Formula, Case, Functional, Remark, E(s) − E(0) at s = 0.06 Å [meV per 8-atom cell], E(s) − E(0) at s = 0.16 Å [meV per 8-atom cell], E(s) − E(0) at s = 0.25 Å [meV per 8-atom cell], E(s) − E(0) at s = 0.38 Å [meV per 8-atom cell], E(s) − E(0) at s = 0.48 Å [meV per 8-atom cell]
an NbOI2-type monolayer of NbOI2, "at +4% biaxial strain, uniform polarization reversal at fixed lattice, s is the path length over all atoms", r2SCAN+rVV10, not checked against measurements, 8.0, 97.4, 170.8, 51.6, 16.9